Simulation summary

the β-carborundum(110) surface (15.5 Å slab, dangling bonds saturated with H) was studied in r2SCAN, where its EA equals 3.18 eV.
Within PBE+D3(BJ), a 2D slab of AsIPdPt (#160) (1 monolayer) is found to have a density of electronic states g(E) within roughly 0.2 eV on either side of the Fermi level of 0.433 states/eV per atom.
Co2FeIn2NiZr4 (#38) was studied in LDA (remark: doubtful: it includes the strain energy of another functional's geometry), where its formation energy per atom equals -0.42 eV atom⁻¹.
Within PBE, the neutral Ti vacancy (site 1 of 2) in N2TiW (#8) (supercell size: 24 atoms) is found to have an average displacement of first-nearest-neighbor atoms away from the defect site of 0.093 Å and a maximum host-atom displacement Δr_max of 0.169 Å.